formula & case & functional & remark & quadrupole coupling C_Q of ⁷¹Ga [MHz] & field-gradient asymmetry η \\
\hline
low-density a-InGaZnO4 model with ρ = 4.75 g·cm⁻³ & Ga atom (bonded to 4 O; 2.59 Å from the defect) at interstitial H (charge +1; as a hydroxyl; nearest metals Ga at 2.4 Å, Ga at 2.6 Å, Zn at 2.7 Å, Zn at 2.9 Å and In at 3.2 Å) & DFT-r2SCAN & such values missed their lab check; a learned potential made the glass & 14.9 & 0.87 \\